DFT results

Task: estimate the r2SCAN meta-GGA result for the (11$\bar{2}$0) face of Ca1 Mg1 Pb1 Te3 [P3m1].
Answer: surface energy γ 0.5 J/m^2